First-principles data

1. CuYF6 in R-3, rhombohedral: PBEsol+U computed width of the largest electronic gap close to EF 5.542 eV, computed E_LUMO − E_HOMO 1.724 eV
2. Fe6Ge2P in P-62m, hexagonal, neutral germanium-site vacancy, simulation box of 27 atoms: OFR2 density of states N(E) averaged over approximately EF ± 0.4 eV 0.607 states/eV per atom, near-EF spin polarization -62.11 %, total spin magnetic moment of the cell 37.59 μB, highest spin moment of any atom 2.550 μB
3. ordered Mg0.4Zn0.6S in I-4m2, tetragonal: r²SCAN volume per atom 20.8 Å3/atom
4. Zn4PdPt (100) in C2/m, monoclinic, 16.2-Å-thick slab: HISS computed electronic band gap 0.00 eV
5. MoN in P63/mmc, hexagonal, tantalum atom occupying a molybdenum lattice site (site 2 of 2), 1/16 substitution: PET-OMat-S (machine-learned potential) substitution energy -1.70 eV
6. Nb5Ga3 in I4/mcm, (101) surface, 4.5 Å film: r²SCAN density of states N(E) averaged over approximately EF ± 0.2 eV 0.771 states/eV per atom
7. ordered GaSe0.5S0.5 in Imm2, orthorhombic, 2D slab, 2L: r²SCAN (remark: doubtful) conduction-band effective mass 0.37 mₑ
8. BaScAuSe3 in P21/m, (010) surface, 4.1 Å film: r²SCAN surface formation energy 0.38 J m-2